Simulation summary

Task: estimate the r2SCAN ΔSCF result for a Ga atom (neighbours O at 1.79, 1.84, 1.87 and 1.92 Å; nearest metal Ga at 3.16 Å; 2.33 Å from the defect) at interstitial H (charge +1; as a hydroxyl; nearest metals Ga at 2.3 Å, In at 2.7 Å, In at 2.8 Å, Ga at 2.8 Å and In at 3.0 Å) in a-InGaZnO₄ (remark: not checked against measurements; a learned potential made the glass; without the cell's charged background, about 0.2 eV higher per unit of positive charge).
Answer: XPS chemical shift ΔEb of the Ga 2p level relative to its mean in the defect-free film 0.33 eV